First-principles data

a single interstitial La atom in a-SiBCN:H with 8% H (in charge state +1, mean value across supercells) was studied in r²SCAN (remark: the glass is a bond-switching model; charge or spin leaves the guest in some cells; an electronic state is unsure), where its saddle-point strain energy of the amorphous network during migration equals 4.77 eV.